Calculated properties

Crystal, Case, Functional, Remark, "Uncorrected energy cost of removing oxygen from the stoichiometric interface, with O2 at 0 K as reference [eV per O removed]"
"shorted FeCAP made of (001)-oriented Pca21 ZrO2 and (111)-oriented, titanium-terminated TiN electrodes", "8 cation planes thick, rock-salt TiN strained to fit the film, abrupt single-domain model, polarization counted from cubic fluorite, with 1 O removed for each outermost cation at its top interface, polarized toward the top interface", RPBE on r2SCAN+rVV10 geometries, not checked against measurements; the film became distorted at an interface; includes any change in the interface's reconstruction, 4.61